First-principles data

With PBEsol+DMFT, we obtain for FeIn in P4/mmm, No. 123 a long-time d-shell moment in the paramagnet (maximum over sites) of 1.538 μ_B, a maximum instantaneous local moment of a d shell of 2.169 μ_B and a quasiparticle mass renormalization of 3.216. With PBEsol+DMFT, we obtain for CuMoO4-III in P-1 (-4.5% biaxial strain in the (010) plane, other dimensions held) (remark: not the ground state) a long-time d-shell moment in the paramagnet (maximum over sites) of 0.827 μ_B and a maximum instantaneous local moment of a d shell of 0.946 μ_B. Calculations on L21 ZrPd₂In with PBEsol+DMFT yield a long-time d-shell moment in the paramagnet (maximum over sites) of 0.024 μ_B, a maximum instantaneous local moment of a d shell of 0.757 μ_B and a quasiparticle mass renormalization of 1.015. With PBEsol+DMFT, we obtain for ScWV₄ in F4̄3m, No. 216 a long-time d-shell moment in the paramagnet (maximum over sites) of 0.360 μ_B, a maximum instantaneous local moment of a d shell of 1.914 μ_B and a quasiparticle mass renormalization of 1.234. With PBEsol+DMFT, we obtain for NbV₂C in Cmcm, No. 63 a long-time d-shell moment in the paramagnet (maximum over sites) of 0.138 μ_B, a maximum instantaneous local moment of a d shell of 1.785 μ_B and a quasiparticle mass renormalization of 1.192. With PBEsol+DMFT, we obtain for WPd2Ag in P4/mmm (+0.75% biaxial strain in the (001) plane) a long-time d-shell moment in the paramagnet (maximum over sites) of 0.015 μ_B, a maximum instantaneous local moment of a d shell of 0.760 μ_B and a quasiparticle mass renormalization of 1.017. Calculations on TiVAs in P4/nmm, No. 129 with PBEsol+DMFT yield a long-time d-shell moment in the paramagnet (maximum over sites) of 0.264 μ_B, a maximum instantaneous local moment of a d shell of 1.954 μ_B and a quasiparticle mass renormalization of 1.341. With PBEsol+DMFT, we obtain for nickel trialuminide in C2/m, No. 12 a long-time d-shell moment in the paramagnet (maximum over sites) of 0.056 μ_B, a maximum instantaneous local moment of a d shell of 0.968 μ_B and a quasiparticle mass renormalization of 1.112. Calculations on TiAlSe in P4/nmm, No. 129 with PBEsol+DMFT yield a long-time d-shell moment in the paramagnet (maximum over sites) of 0.200 μ_B, a maximum instantaneous local moment of a d shell of 1.612 μ_B and a quasiparticle mass renormalization of 1.171. Calculations on MoF3 in C2/m with PBEsol+DMFT yield a long-time d-shell moment in the paramagnet (maximum over sites) of 0.000 μ_B and a maximum instantaneous local moment of a d shell of 1.563 μ_B. Calculations on rhodium monoboride in I4/mmm, No. 139 with PBEsol+DMFT yield a long-time d-shell moment in the paramagnet (maximum over sites) of 0.042 μ_B, a maximum instantaneous local moment of a d shell of 1.264 μ_B and a quasiparticle mass renormalization of 1.093. With PBEsol+DMFT, we obtain for VPtO4 in I41md (remark: not the ground state) a long-time d-shell moment in the paramagnet (maximum over sites) of 0.993 μ_B, a maximum instantaneous local moment of a d shell of 1.576 μ_B and a quasiparticle mass renormalization of 5.023.